According to rev-vdW-DF2, Ru(C6H6)(tmm) adsorbed on Ru(0001) precovered with 7.5 NH per nm² (1.59 nm² cell, tmm: trimethylenemethane) (remark: the layer has a lower arrangement that the search missed) has a net charge of the adsorbed species by Bader analysis of -0.33 e, a Δφ on adsorption of 0.15 eV and a top harmonic vibrational frequency of the adsorbed species of 3130 1/cm. At the rev-vdW-DF2 level, adsorbed SiH$_3$SiH$_2$ on Mo(321) with preadsorbed Si at 5.4 atoms/nm² (1.11 nm² of surface per periodic cell) (remark: a bond is so stretched that an adsorbate may be little more than its pieces) shows a net charge of the adsorbed species by Bader analysis of -0.56 e, a Δφ on adsorption of 0.01 eV and a top harmonic vibrational frequency of the adsorbed species of 2118 1/cm.